Computed values

* bcc V: DFT-r2SCAN mean Bader basin volume (V) 13.3 Å³
* C8H18Cl4Si2 (P-1, triclinic): r2SCAN+rVV10 energy above hull 49 meV/atom, cohesive energy 4.10 eV/atom, density 1.44 g/cm³